With transition-state theory on optB88-vdW//r²SCAN+rVV10 (no better than guessing on published processes), we obtain for the initial uptake of tricarbonyl(trimethylenemethane)ruthenium with no inhibitor on bare Ru(0001) versus amorphous InGaZnO4 with 6.9 OH per nm² (precursor at 10 Pa) (remark: r2SCAN+rVV10 missed its lab check on sticking probabilities; first steps on ideal surfaces, not a film's selectivity; one patch of a glass that a learned potential made; the limits are for a further step that takes 1 s or no time; the slab has a lower form; this approach missed its lab check on selectivity; uptake on InGaZnO4 may be too low; uptake on Ru(0001) may be too high) a lower limit of the common logarithm of the Ru(0001)-to-InGaZnO4 uptake-rate ratio at 150 °C of 7.4, a lower limit of the common logarithm of the Ru(0001)-to-InGaZnO4 uptake-rate ratio at 250 °C of 6.9, a lower limit of the common logarithm of the Ru(0001)-to-InGaZnO4 uptake-rate ratio at 350 °C of 6.5, an upper limit of log10(R_Ru(0001)/R_InGaZnO4) for uptake at 150 °C of 8.6, an upper limit of log10(R_Ru(0001)/R_InGaZnO4) for uptake at 250 °C of 10.3 and an upper limit of log10(R_Ru(0001)/R_InGaZnO4) for uptake at 350 °C of 9.8.